Calculated properties

formula; functional; remark; result
InP–MgSe heterointerface, strained to InP (110); HSE06 + SOC; this method failed a lab check: barrier for electrons; conduction band discontinuity ΔEc (positive if higher in the second layer) 0.751 eV
SnSe monolayer contacted by VSe2; r2SCAN+rVV10 with HSE06 band edges; this method failed a lab check: a barrier's change between two contacts, against spectra; "electron injection barrier 1.424 eV; hole injection barrier 0.121 eV"